First-principles data

Within HSE06 hybrid DFT, the B_{C} defect in C (No. 227) (charge state q = 0, spin S = 1/2) (remark: its small supercell probably lowers the symmetry; rough, as its electronic state depends on the k-points) is found to have a B–C distance to the 2 nearest C neighbors of 1.56 Å, a separation between boron and its 3rd closest neighbouring carbon atom of 1.59 Å and an interatomic distance r(B–C) to the 4th closest C atom of 1.60 Å.